Computed values

At the r²SCAN level, a free-standing 0.68 nm thick (11-20) film of Ru [P63/mmc] (5 atomic layers, with 5 H atoms/nm² adsorbed in an ordered layer on the top face) (remark: magnetic here, unlike the bulk, perhaps spuriously) shows a H height above the topmost atom of the film of 1.21 Å and a d_min(H_ads–Ru) of 1.79 Å.
At the r2SCAN+rVV10 on rev-vdW-DF2 geometries level, an ordered monolayer of the alkyne C6H10 (R-C≡CH → RCC* + ½ H2, R = butyl) on unfunctionalized RuAl(110) (remark: not checked against measurements; r2SCAN+rVV10's magnetism here may be an artefact; a small difference, which magnifies errors) shows a differential reaction energy per molecule from 3.19 to 3.99 molecules/nm² (negative = favorable) of -3.3 eV and a differential reaction energy per molecule from 3.99 to 5.32 molecules/nm² (negative = favorable) of -1.9 eV.
According to HSE06, a Fe_Si center in 4H-SiC [P63mc] (on the hexagonal site of Si, net spin 3 μB at charge +1 and 4 μB at charge 0) (remark: the spin is unsure; such energies were too low in their lab check) has an Eem^vert (e⁻ capture, initial q = +1) of 2.37 eV, an E_abs for electron photoemission to the conduction band from q = 0 (vertical) of 2.95 eV, an Eem for hole capture at q = 0 (vertical, if radiative) of 0.19 eV and an E_opt (vertical), hole photoionization to the valence band from charge +1 of 0.77 eV.
According to PBEsol on HSE06 geometries, Nb on Mg's site in MgO [Fm-3m] (charge 0, spin 3/2, about Oh symmetry, nucleus: Nb with 6 O at 2.21 Å, part of the defect and with the most spin) (remark: transition-metal guests' couplings missed their lab check; the orbital term is left out, and may be large) has an anisotropic hyperfine constant b of ⁹³Nb (A∥ = a + 2b) of 0.00 MHz.
According to r²SCAN, S trapped at a vacancy of N in AlTiN2 [I41/amd] (S next to 3 Al and 3 Ti and 2 N) (remark: rough, from a coarse k-mesh) has a trace of the relaxation volume tensor of 12.0 Å³.
At the r2SCAN molecular dynamics level, the recoil ejection of GaCl from the surface of GaN(0001) covered with ¾ Cl per top-layer Ga (kick along the outward normal to the group GaCl as a whole with ligands that it shared with its neighbours, which has 3 Ga-N, 1 Ga-Cl and 1 Cl-Ga bonds to the surface and whose Ga lies 2.12 Å below the highest atom, 1.05 nm² cell at 0 K, one trajectory after a recoil of 8.724 eV, the departing fragment being the kicked atoms with any ligands that hung on them, less any that have broken away) (remark: may be off, as the trajectory didn't conserve energy well) shows a largest surface-ward force on the departing fragment of 5.37 eV/Å and a fragment rise at F_max of 0.90 Å.
At the RPBE//rev-vdW-DF2 level, SiH3Cl* → SiH3* + Cl* on Si-terminated TaSi2(10-12) with 9.2 Cl nm⁻² preadsorbed (1.53 nm² cell) (remark: the surface itself rearranges; the layer rearranges into a lower form than its reference; the layer has a lower arrangement that the search missed; the barrier may be too high, as the path starts above the reactants' lowest state; counts from the reactant's rearranged layer; the top may be too high, as its layer is in a higher form than the reactant's; may include a further rebuilding of the surface; the layer is metastable; the reactant is unbound in this method, so this means little) shows a forward barrier Ea,fwd, referenced to the adsorbed reactant of 4.04 eV.
At the rev-vdW-DF2 with HSE06 band edges level, Ba on Bi's site in rhombohedral Bi2Se3 [R-3m] (with the pure elements as reservoirs) (remark: not checked against measurements) shows a defect formation energy E^f for a mid-gap Fermi level of -2.58 eV and an equilibrium charge state for a mid-gap Fermi level of -1 e.
At the HSE06 on r2SCAN geometries level, a Ga atom (bonded to 5 O; 3.88 Å from the defect) at interstitial H (charge -1; as H on metal; nearest metals Ga at 1.7 Å, Zn at 1.8 Å, Ga at 2.8 Å, Ga at 3.0 Å and Ga at 3.1 Å) in amorphous In-Ga-Zn oxide (In:Ga:Zn = 1:4:1) (remark: such values missed their lab check; a learned potential made the glass; usually not the lowest form at this charge) shows a C_Q(⁷¹Ga) of -18.4 MHz.
At the PBEsol level, the band of the Mo-Cl stretch of Cl bonded to Cu and Mo (one mode per cell) at the reacting site after the step MoO2Cl2 → MoO2Cl* + Cl* on Cu(110) (clean) (1.1 nm² cell) (remark: not checked against measurements; the product may have lower forms) shows a surface-normal component of the infrared intensity per cell of 5.9 km/mol.
At the r²SCAN level, an O atom (bonded to 2 Ga and 1 Zn; 3.56 Å from the defect) at an O vacancy (charge 0; the missing O was bonded to 3 Ga; nearest metals Ga at 1.6 Å, Ga at 1.7 Å, Ga at 2.1 Å, Zn at 2.8 Å and Ga at 3.0 Å) in amorphous gallium-zinc oxide (5:1 Ga:Zn) (remark: not checked against measurements; a learned potential made the glass; with the core hole its sign may differ) shows an initial-state ΔBE(O 1s) vs. the O mean in the defect-free film of 0.34 eV and an initial-state ΔBE(O 1s) vs. the same atom without the defect of -0.01 eV.
At the LAK on r2SCAN geometries level, an O atom (bonded to 2 In and 2 Zn; 3.89 Å from the defect) at an O vacancy (charge 0; the missing O was bonded to 3 In and 1 Zn; nearest metals In at 1.6 Å, In at 2.1 Å, In at 2.4 Å, Zn at 2.7 Å and In at 3.7 Å) in amorphous indium-zinc oxide (2:1 In:Zn) (remark: such values missed their lab check; a learned potential made the glass; it may ionize in a larger cell) shows a ¹⁷O NMR quadrupolar coupling parameter C_Q of -1.03 MHz.
At the PBE0-D3(BJ)/SMD//B3LYP-D4 level, the aqueous cleavage of the Si-N bond of Si(NH2)2(OH)-NHSiH3 (a cluster model of silicon nitride) by water (2 further explicit waters, in pure water, associative path) (remark: this method missed its lab check; ωB97M-V's Si-N barriers are far below those from measured etch rates) shows a free energy of activation ΔG_act (25 °C, max. rise from reactants or any prior minimum) of 54.9 kJ/mol and a lg(k/s⁻¹) per bond from Eyring theory in pure H2O at 25 °C of 3.2.
At the LC-ωPBE-D3(BJ)/SMD//B3LYP-D4 with no outer waters level, the aqueous conversion of [ReO3(C6H5O2)(H2O)] (distorted octahedral, singlet, ligand bound by 1 phenolic O and 1 phenolic OH, protonated at coordinated phenolic O) to [ReO2(C6H4O2)(OH)(H2O)] (octahedral, singlet, ligand bound by 2 phenolic O) (balanced by liquid water; ligand, in any protonation state: catecholate) (remark: not checked against measurements) shows a standard free energy change ΔG° at 25 °C of 8.5 kJ/mol.
According to r²SCAN, the (As_Ge–P_Ge) defect complex in Ge (net spin 1 μB at charge +1 and 0 μB at charge 0, in a metastable form at charge 0) (remark: the pair isn't bound at some charges; such values missed their lab check) has an E_rel (q = +1, from the q = 0 geometry) of 0.12 eV, a Huang–Rhys factor on the q = +1 potential energy surface, starting from the q = 0 structure of 7.4, an energy of the effective phonon mode at charge +1, 1D configuration coordinate for the +1/0 transition of 16 meV and an energy of the effective phonon mode at charge 0, 1D configuration coordinate for the +1/0 transition of 12 meV.
According to collision-limit rate theory on CCSD(T)//ωB97X-D3(BJ), the exchange reaction TaHF4(g) + BH3(g) → TaH2F3(g) + BH2F(g) (remark: not checked against measurements; no saddle was found, and the real rate may be far lower; the pair may be trapped as a complex) has an upper limit to log₁₀ k at 100 °C (high-pressure limit, k in cm³ molecule⁻¹ s⁻¹) of -14.3, an upper limit to log₁₀ k at 200 °C (high-pressure limit, k in cm³ molecule⁻¹ s⁻¹) of -13.1, an upper limit to log₁₀ k at 300 °C (high-pressure limit, k in cm³ molecule⁻¹ s⁻¹) of -12.3 and an upper limit to log₁₀ k at 400 °C (high-pressure limit, k in cm³ molecule⁻¹ s⁻¹) of -11.7.
According to DD-PBE0 on HSE06 geometries, a Cr_Ga center in GaP (charge 0, spin 3/2, about C3v symmetry, nucleus: Ga with 4 P at 2.35 to 2.36 Å, 3.81 Å from the atom with the most spin, mean of 3 alike) (remark: the isotropic part lacks core polarization) has a ⁶⁹Ga isotropic hyperfine coupling of 13.5 MHz and an axial hyperfine coupling constant b of ⁶⁹Ga (with A∥ = a + 2b) of 0.24 MHz.
According to HSE06 ΔSCF on r2SCAN+rVV10 geometries, a surface O atom (bonded to 3 In, and to Zn of the adsorbate; 0.4 Å below the adsorbate-free surface's top heavy atom) beside the adsorbed product of the step O-ZnEt* + H2O → O-Zn(OH)* + C2H6 (earlier: ZnEt2 binds at O-H and loses Et as C2H6) on hydroxylated bixbyite In2O3(111), with 3.4 bridging OH per nm² (coverage 0.56 per nm²) (remark: its lab check passed, but had no case like this; the product may have lower forms) has an O 1s binding energy (referenced to the vacuum level of the adsorbate-free surface, calibrated to one measured line) of 534.11 eV and a binding energy offset of the oxygen 1s photoemission peak from the substrate's own peak of 0.28 eV.
According to PBEsol, the band of the bend of OH bonded to Si (mixed with the Si-O stretch of OH bonded to Si; 2 modes per cell) at the reacting site before the step O-SiMe3* + GaMe3 → O-GaMe2* + SiMe4 (earlier: SiMe3(NMe2) binds at O-H and loses NMe2 as HNMe2) on (101)-oriented alpha-cristobalite SiO2 with 4.9 Q3 Si-OH surface sites per nm² (1.6 nm² cell) (remark: such values missed their lab check in r2SCAN+rVV10) has an intensity-weighted band centre (harmonic) of 885 cm⁻¹.
At the r²SCAN level, SnO2 [P42/mnm] (rutile-type structure, in tension along [110], other stresses relaxed) shows a Sn-O bond length (most elongated bond of this type) under a tensile strain of 0% of 2.060 Å, a Sn-O bond length (most elongated bond of this type) under a tensile strain of 1% of 2.080 Å, a Sn-O bond length (most elongated bond of this type) under a tensile strain of 2.5% of 2.112 Å, a Sn-O bond length (most elongated bond of this type) under a tensile strain of 5% of 2.170 Å and a Sn-O bond length (most elongated bond of this type) under a tensile strain of 7.5% of 2.233 Å.
According to DD-RSH-CAM, substitutional ruthenium on the dysprosium site in cubic dysprosium(III) oxide (Wyckoff 8a site, 6-fold coordinated by O, mean neighbour distance 2.28 Å) (remark: less sure for a partly filled d or f shell; a charge may not be stable; the host's gap may be too wide) has an ε(2-/3-) − Ev of 6.45 eV and an Ec − ε(2-/3-) of 0.28 eV.
According to RPBE//rev-vdW-DF2, the fragmentation of surface-bound Al(CH3CH(CH2)CH3)F2 into AlF2 and CH3CH(CH2)CH3 adsorbates on the aluminum-terminated (100) facet of NiAl (remark: this method puts whole depositions too far uphill) has a reaction energy at infinite separation of the adsorbed species of 0.12 eV.
At the HSE06 on r2SCAN+rVV10 geometries level, wurtzite Al0.67Sc0.33N co-doped with Ti on 8.33% of cation sites and C on 8.33% of anion sites (stress-free, one quasi-random Al28Sc16Ti4C4N44 cell) (remark: this method missed its lab check) shows a calculated Eg (counting any defect levels) of 3.38 eV.
According to optB86b-vdW on r2SCAN geometries, dissolved Sb in Zr [P63/mmc] (remark: the same calculation in r2SCAN missed its lab check on differences between solutes) has an equilibrium activation enthalpy of vacancy-assisted diffusion, with its most stable site as the zero of energy of 2.96 eV.